Ga3AlO6 (Cm), neutral O vacancy (site 5 of 6), 30-atom cell, from the pure elements by SevenNet-0 (machine-learned potential) => ΔE_f 5.2 eV
ZnCdC2O6 (R-3) by PET-MAD-S 1.6 (machine-learned potential) => V/N 10 A^3/atom
ZrVN2 (R-3m), (10-10) facet, 3.6 Å film by r2SCAN meta-GGA => E_vac − E_F 3.7 eV
orthorhombic nickel germanide (Pnma), (0 0 1) facet, 11.5 Å film by r2SCAN meta-GGA => E_surf 1.5 J/m^2